DFT results

Formula & Space group & Case & Functional & Remark & Result & observed \\
\hline
BaMnZnSe3 & Cmcm & - & PBEsol & - & net spin moment of the cell 30 μB; largest spin moment on one atom 4.428 μB & - \\
Li2MgMnF6 & R3, no. 146 & Pb_Li center (site 1 of 2), 1 of 8 replaced & SCAN+rVV10 & - & calculated widest gap near the Fermi level 1.788 eV; calculated gap between filled and empty levels 1.280 eV & - \\
Ga2AlN3 & P31m, no. 157 & neutral Al_i center, 36-site supercell, all Δμ = 0 relative to the elemental phases & HSE06 & doubtful: it includes the strain energy of another functional's geometry & defect formation energy 8.86 eV & - \\
SrCa3Ir2Au2In8 & Cm & - & r2SCAN & - & energy of formation -0.60 eV per atom & - \\
Ni2Si & P4/nmm & - & PBEsol & - & density of states within about 0.2 eV of the Fermi level 0.234 states/eV per atom & - \\
CsICl6 & R-3m & Se substituting for Cl, 1 in 24 & PBEsol & - & calculated widest gap near the Fermi level 1.416 eV; calculated gap between filled and empty levels 0.086 eV & - \\
ZrPd2In & P4/mmm & - & PBEsol & - & calculated band gap 0.00 eV & ZrPd2In (Heusler, Fm-3m): band gap 0 eV (a metal, no gap) \\
LaAgInGa & F-43m, no. 216 & Cd_In center, dopant: Cd, 25% & HSE12 & doubtful & net spin moment of the cell 1 μB & - \\
CaRh2GaGe & I4mm & Cd substituting for Ga, 1 in 5 & HSE06 & - & density of states within about 0.4 eV of the Fermi level 0.333 states/eV per atom & - \\
Ta5TiFe2 & P-4m2, no. 115 & - & MACE-MPA-0 (machine-learned potential) & - & transverse speed of sound in a polycrystal 1.850 km/s; elastic Debye temperature 246.1 K & - \\
Fe2HfF8 & I-42m, no. 121 & (110) surface, d_slab = 3.5 Å & PBEsol & doubtful: the cell isn't fully relaxed & largest spin moment on one atom 3.321 μB & - \\
CaZnP & C2/m, no. 12 & (110) surface, d_slab = 11.2 Å & HSEsol & - & calculated band gap 0.00 eV & - \\